m-HfO2, niobium-aluminum pair (Nb(Hf)–Al(Hf)), lowest-energy configuration for each charge state; r2SCAN (remark: not checked against measurements); lowest principal value of the force dipole tensor at defect charge q = 0 (positive when it dilates the crystal): -18.7 eV; second-largest principal component of the elastic dipole tensor for charge state 0 (positive if the defect expands the lattice): -10.3 eV; highest principal component of the elastic dipole tensor, P_max (charge state 0, positive for expansion of the host): -4.8 eV